Simulation summary

* Ag5InAsO6 in P312: LDA density of states N(E) averaged over approximately EF ± 0.4 eV 0.136 states/eV per atom
* In6N5P in P3m1, -0.8% biaxial strain in the (0001) plane: LDA density of states N(E) averaged over approximately EF ± 0.4 eV 0.070 states/eV per atom